compound, space group, case, theory, result
LaPdP, P63/mmc, "Pt_Pd center, on 1 of 8 sublattice sites", PBEsol, substitution energy E_sub -0.21 eV
KYIn2Br6, R3, "Y_In^{0} center (site 2 of 2), periodic cell with 30 atoms", MS0, total spin moment per cell 2 Bohr magnetons; maximum site-projected spin moment 0.589 Bohr magnetons
Ag5Al3(100) surface, C2/m, 9.2 Å thin film, HSE06, work function Φ 4.25 eV
Ti3Cu2O, P4132, "Mn_Cu center, on 1 of 8 sublattice sites", r2SCAN+rVV10, spin polarization near EF -4.90 %; total spin moment per cell 0.115 Bohr magnetons; maximum site-projected spin moment 3.463 Bohr magnetons
TaPd2Cu(110) surface, P4/mmm, 4.0 Å thin film, rev-vdW-DF2, work function Φ 4.71 eV
BaSrRu2Ir2O12, C2, -, PBEsol, average volume per atom 14.2 Å3/atom
Au2Cu3, -, "slab cut parallel to the (001) plane, around 15 angstroms thick, outermost gold swapped out for palladium", LDA, work function Φ 4.93 eV
A15 Ti3Ir, -, "Cu_Ti center, on 1 of 24 sublattice sites", r2SCAN+SOC, substitution energy E_sub 0.54 eV